Mg1 Mn1 O8 W2 in No. 2, 2 + 2 superlattice
functional: HISS
remark: not the ground state
largest on-site spin moment: 4.404 μB

Ce1 Cl1 Se1 in No. 129
functional: WC
largest on-site spin moment: 0.938 μB